Calculations on tetragonal ZrS in #129 (wavelength: 930, thickness: 10) with r2SCAN yield a polarization-dependent reflectance difference (930 nm) of 34 points.